Calculated properties

[rev-vdW-DF2] Rh in place of one Ir atom 0.8 Å below the Si-terminated IrSi(011) surface, axes b < a < c: height of Rh relative to the top atomic plane of the clean surface = -0.81 Å, off-site displacement of Rh = 0.03 Å, closest rhodium–silicon contact distance = 2.37 Å, closest rhodium–iridium contact distance = 2.80 Å, Bader charge on Rh = -0.69 e, maximum host-atom displacement Δr_max = 0.03 Å